Simulation summary

compound, space group, method, result
tetragonal Zr4FeRu3, P4/mmm, r²SCAN+SOC, mL(Fe) with spins along the c direction 0.026 Bohr magnetons; Fe orbital moment for magnetization along the a axis 0.023 Bohr magnetons
monoclinic MgMnPt4Ga2, C2/m, r²SCAN+SOC, m_orb(Mn) for M ∥ [0.19 0 1] 0.026 Bohr magnetons; m_orb(Mn) for M ∥ [1 0 0.03] 0.025 Bohr magnetons
trigonal Pd2Pt3Ag, P-3m1, r²SCAN+SOC, mL(Pd) with spins along the c direction 0.035 Bohr magnetons; Pd orbital moment for magnetization along the a axis -0.007 Bohr magnetons
trigonal Sc2CoAgSn2, P3m1, r²SCAN+SOC, m_orb(Co) for M ∥ [−0.39 −0.79 1] 0.088 Bohr magnetons
WCrCo2, P4/mmm, r²SCAN+SOC, Cr orbital moment for magnetization along the a axis -0.016 Bohr magnetons
monoclinic MnCo2, C2/m, r²SCAN+SOC, μ_orb of Mn (spins ∥ b) 0.016 Bohr magnetons; m_orb(Mn) for M ∥ [1 0 −0.29] 0.017 Bohr magnetons
rhombohedral FePd2Au, R3m, r²SCAN+SOC, mL(Fe) with spins along the c direction 0.074 Bohr magnetons; Fe orbital moment for magnetization along the a axis 0.057 Bohr magnetons
rhombohedral ScZrMnNi3, R3m, r²SCAN+SOC, Mn orbital moment for magnetization along the a axis 0.018 Bohr magnetons
tetragonal NbMn2Pt, P4/mmm, r²SCAN+SOC, mL(Nb) with spins along the c direction -0.028 Bohr magnetons; mL(Mn) with spins along the c direction 0.033 Bohr magnetons; Mn orbital moment for magnetization along the a axis 0.022 Bohr magnetons
KFeIrO6, C2, r²SCAN+SOC, μ_orb of Fe (spins ∥ [104]) -0.010 Bohr magnetons; μ_orb of Ir (spins ∥ [104]) -0.076 Bohr magnetons; μ_orb of Fe (spins ∥ b) 0.001 Bohr magnetons; μ_orb of Ir (spins ∥ b) -0.063 Bohr magnetons
rhombohedral EuAl2As2O7, R32, r²SCAN+SOC, mL(Eu) with spins along the c direction -0.008 Bohr magnetons; Eu orbital moment for magnetization along the a axis -0.005 Bohr magnetons
orthorhombic Nb2CoPt5, Amm2, r²SCAN+SOC, μ_orb of Co (spins ∥ b) 0.037 Bohr magnetons
tetragonal FeGe, I4/mmm, r²SCAN+SOC, mL(Fe) with spins along the c direction 0.049 Bohr magnetons; Fe orbital moment for magnetization along the a axis 0.060 Bohr magnetons
orthorhombic Fe6NiPt5, Immm, r²SCAN+SOC, μ_orb of Ni (spins ∥ b) 0.013 Bohr magnetons; Ni orbital moment for magnetization along the a axis 0.033 Bohr magnetons
rhombohedral Tl2MnSnF6, R-3, r²SCAN+SOC, m_orb(Mn) for M ∥ [0.33 0.63 1] 0.002 Bohr magnetons; m_orb(Mn) for M ∥ [1 0.01 0] 0.002 Bohr magnetons
Zr3Co, Cmcm, r²SCAN+SOC, μ_orb of Co (spins ∥ b) 0.038 Bohr magnetons
MnGaB, Cmmm, r²SCAN+SOC, μ_orb of Mn (spins ∥ b) 0.020 Bohr magnetons; μ_orb of Ga (spins ∥ b) -0.002 Bohr magnetons; μ_orb of B (spins ∥ b) -0.002 Bohr magnetons; Mn orbital moment for magnetization along the a axis 0.014 Bohr magnetons; Ga orbital moment for magnetization along the a axis 0.000 Bohr magnetons; B orbital moment for magnetization along the a axis -0.002 Bohr magnetons
rhombohedral Hf2Mn3Ni, R-3m, r²SCAN+SOC, mL(Hf) with spins along the c direction -0.053 Bohr magnetons; mL(Mn) with spins along the c direction -0.003 Bohr magnetons; Hf orbital moment for magnetization along the a axis -0.067 Bohr magnetons; Mn orbital moment for magnetization along the a axis 0.001 Bohr magnetons
monoclinic RbMgVCl6, C2, r²SCAN+SOC, m_orb(V) for M ∥ [−0.17 0 1] -0.035 Bohr magnetons
tetragonal Sc2FeCuC, P4/mmm, r²SCAN+SOC, mL(Fe) with spins along the c direction 0.048 Bohr magnetons; Fe orbital moment for magnetization along the a axis 0.025 Bohr magnetons
CoPt3, Cmmm, r²SCAN+SOC, mL(Co) with spins along the c direction 0.061 Bohr magnetons; Co orbital moment for magnetization along the a axis 0.063 Bohr magnetons
orthorhombic LaCo5P3, Cmcm, r²SCAN+SOC, La orbital moment for magnetization along the a axis -0.007 Bohr magnetons; μ_orb of La (spins ∥ b) -0.007 Bohr magnetons
monoclinic CrSnO4, C2/m, r²SCAN+SOC, μ_orb of Cr (spins ∥ b) -0.037 Bohr magnetons
YHf3Fe8, R3m, r²SCAN+SOC, mL(Y) with spins along the c direction -0.008 Bohr magnetons
rhombohedral Sc3Ni8Rh, R3m, r²SCAN+SOC, mL(Rh) with spins along the c direction 0.061 Bohr magnetons; Rh orbital moment for magnetization along the a axis 0.060 Bohr magnetons
VTe4, P4/mcc, r²SCAN+SOC, V orbital moment for magnetization along the a axis 0.033 Bohr magnetons; Te orbital moment for magnetization along the a axis 0.011 Bohr magnetons
tetragonal YTi4Co5, P4/mmm, r²SCAN+SOC, mL(Y) with spins along the c direction -0.007 Bohr magnetons
MnPF, P-1, r²SCAN+SOC, m_orb(Mn) for M ∥ [1 0.44 −0.34] 0.004 Bohr magnetons; m_orb(Mn) for M ∥ [−0.92 1 −0.33] 0.003 Bohr magnetons
orthorhombic Mn2Co3Zn, Cmmm, r²SCAN+SOC, μ_orb of Mn (spins ∥ b) 0.013 Bohr magnetons; μ_orb of Zn (spins ∥ b) -0.002 Bohr magnetons; mL(Mn) with spins along the c direction 0.012 Bohr magnetons; mL(Zn) with spins along the c direction -0.002 Bohr magnetons
tetragonal Sc5Co2Te, I4/mcm, r²SCAN+SOC, Co orbital moment for magnetization along the a axis 0.037 Bohr magnetons
tetragonal MnZn2Al, P4/mmm, r²SCAN+SOC, mL(Mn) with spins along the c direction 0.015 Bohr magnetons; mL(Al) with spins along the c direction -0.003 Bohr magnetons; Mn orbital moment for magnetization along the a axis 0.015 Bohr magnetons; Al orbital moment for magnetization along the a axis -0.001 Bohr magnetons
hexagonal Zr2FeGa3, P63/mmc, r²SCAN+SOC, mL(Zr) with spins along the c direction -0.002 Bohr magnetons; mL(Fe) with spins along the c direction 0.065 Bohr magnetons; Zr orbital moment for magnetization along the a axis 0.002 Bohr magnetons